First-principles data

According to r2SCAN, MgSe2 in C2/m (remark: doubtful: it relaxed to a cell whose proportions differ from the given one's by over 8%) has a cell volume per atom of 25 Å³/atom.
At the PET-OMat-S (machine-learned potential) level, VTaP2 in P-3m1 shows a cell volume per atom of 15 Å³/atom.
At the PBEsol level, RhCu2 in I4/mmm shows a cell volume per atom of 12 Å³/atom.
At the PBEsol level, SrCaF4 in P4/nmm (2 + 2 superlattice) shows a cell volume per atom of 15 Å³/atom.
According to OFR2, Ca3NiAl3Si2 in P-62m has a cell volume per atom of 19 Å³/atom.
According to r2SCAN+SOC, GaAl3AsP3 in P3m1 has a cell volume per atom of 21 Å³/atom.
At the BEEF-vdW level, Nb3MoRu2 in Cmmm shows a cell volume per atom of 16 Å³/atom.
At the MS1 level, Al5Bi2AsSe3 in Pmm2 shows a cell volume per atom of 29 Å³/atom.